Ru(chd) adsorbed on Ru(10-15) precovered with 11.8 O per nm², 1.35 nm² cell, chd: 1,3-cyclohexadiene / r2SCAN+rVV10//rev-vdW-DF2 (remark: the same calculation in rev-vdW-DF2 missed its lab check on clean surfaces; the layer rearranges into a higher form than its reference, and a lower one may exist; the search may have missed a lower arrangement of the layer; it binds differently on the clean surface) / shift in adsorption energy vs. the clean surface (positive if weaker): 1.50 eV
Rh(MeCp)(chd) adsorbed on Rh(211) precovered with 7.9 O per nm², 1.78 nm² cell, chd: 1,3-cyclohexadiene / RPBE//rev-vdW-DF2 (remark: the same calculation in rev-vdW-DF2 missed its lab check on clean surfaces; the layer rearranges into a higher form than its reference, and a lower one may exist; an adsorbate's ring lies on the surface, and has nearly left its metal; it binds differently on the clean surface) / shift in adsorption energy vs. the clean surface (positive if weaker): 1.99 eV
Zn(C2H5)2 adsorbed on Ir(111) precovered with hexafluoroacetylacetonate at 1.9 per nm², 1.61 nm² cell, hfac: hexafluoroacetylacetonate / optB88-vdW//rev-vdW-DF2 (remark: the same calculation in rev-vdW-DF2 missed its lab check on clean surfaces; an adsorbed state may be short-lived; it may split as it lands; the clean surface's cell may differ in width) / shift in adsorption energy vs. the clean surface (positive if weaker): -0.08 eV
Ta(CH3)3Cl2 adsorbed on Cl-precovered (7.9 nm⁻²) Si-terminated TaSi2(10-12), simulation cell of 1.53 nm² in the surface plane / r2SCAN+rVV10//rev-vdW-DF2 (remark: the same calculation in rev-vdW-DF2 missed its lab check on clean surfaces; the surface itself rearranges; the layer rearranges into a lower form than its reference; may include a further rebuilding of the surface; it binds differently on the clean surface) / shift in adsorption energy vs. the clean surface (positive if weaker): 0.80 eV
adsorbed CHOH on Mo(110) with preadsorbed N(CH3)2 at 4.5 per nm², simulation cell of 1.12 nm² in the surface plane / optB88-vdW//rev-vdW-DF2 (remark: the same calculation in rev-vdW-DF2 missed its lab check on clean surfaces; an adsorbed state may be short-lived) / shift in adsorption energy vs. the clean surface (positive if weaker): 0.23 eV
CH2 adsorbed on Si-terminated PtSi(011) (axes b < a < c) precovered with 3.8 CH3 per nm², simulation cell of 1.58 nm² in the surface plane / optB88-vdW//rev-vdW-DF2 (remark: the same calculation in rev-vdW-DF2 missed its lab check on clean surfaces; an adsorbed state may be short-lived) / shift in adsorption energy vs. the clean surface (positive if weaker): -0.04 eV
MoO2Br2 on the Si-terminated (112) surface of tetragonal MoSi2 bearing 4.0 N(CH3)2 species per nm², simulation cell of 1.24 nm² in the surface plane / RPBE//rev-vdW-DF2 (remark: the same calculation in rev-vdW-DF2 missed its lab check on clean surfaces; the surface itself rearranges; an adsorbed state may be short-lived) / shift in adsorption energy vs. the clean surface (positive if weaker): 1.61 eV
Co(CH2CHCH2)(CO)3 adsorbed on (100)-oriented, Co/Si-terminated CoSi after prior adsorption of 6.4 Cl atoms per nm², simulation cell of 1.56 nm² in the surface plane / optB88-vdW//rev-vdW-DF2 (remark: the same calculation in rev-vdW-DF2 missed its lab check on clean surfaces; the surface itself rearranges; the layer rearranges into a higher form than its reference, and a lower one may exist; an adsorbed state may be short-lived) / shift in adsorption energy vs. the clean surface (positive if weaker): 1.26 eV
SiH3SiH2SiH2 on Ni/Si-terminated NiSi(111) with preadsorbed acac (1.9 nm⁻²), 1.54 nm² cell, acac: acetylacetonate / optB88-vdW//rev-vdW-DF2 (remark: the same calculation in rev-vdW-DF2 missed its lab check on clean surfaces; the clean surface's cell may differ in width) / shift in adsorption energy vs. the clean surface (positive if weaker): 0.07 eV
SiH2Cl2 adsorbed on Mo-precovered (17.7 nm⁻²) Si-terminated Mo3Si(110), simulation cell of 1.35 nm² in the surface plane / rev-vdW-DF2 (remark: this method missed its lab check on clean surfaces; an adsorbed state may be short-lived; it may split as it lands; it binds differently on the clean surface) / shift in adsorption energy vs. the clean surface (positive if weaker): 0.35 eV
AlH(CH3)2 adsorbed on Al-terminated θ-CuAl2(001) precovered with 3.8 (Cp) per nm², simulation cell of 1.83 nm² in the surface plane / rev-vdW-DF2 (remark: this method missed its lab check on clean surfaces; the surface itself rearranges; an adsorbed state may be short-lived; the search may have missed a lower arrangement of the layer; the clean surface's cell may differ in width; it binds differently on the clean surface) / shift in adsorption energy vs. the clean surface (positive if weaker): 0.72 eV
AlH3(N(CH3)3) adsorbed on Al-terminated RuAl(100) precovered with 3.1 (Cp) per nm², simulation cell of 1.61 nm² in the surface plane / optB88-vdW//rev-vdW-DF2 (remark: the same calculation in rev-vdW-DF2 missed its lab check on clean surfaces; the clean surface's cell may differ in width) / shift in adsorption energy vs. the clean surface (positive if weaker): 0.79 eV